Simulation summary

a mean-field microkinetic model on rev-vdW-DF2 (worse than guessing on published processes) predicts that thermal ALD of PtSi on Si-terminated PtSi(011) (axes b < a < c) from Pt(MeCp)(CH3)3, then Si2Cl6, then H2 (doses: 10 Pa for 2 s then 100 Pa for 10 s then 100 Pa for 10 s, with 5 s purges) (remark: this model missed its lab check; growth from the precursor alone may be false; the model has no sink for the precursor's carbon, so any that stays limits growth; saturation is unsure, as dense layers rebuild the surface; no growth of PtSi, with solid C favoured; that may be false, as this functional puts deposition too far uphill) has a net Pt growth per cycle at 200 °C of 0.00 atoms/nm², a net Si growth per cycle at 200 °C of 0.00 atoms/nm², a net Pt growth per cycle at 300 °C of 0.00 atoms/nm² and a net Si growth per cycle at 300 °C of 0.00 atoms/nm².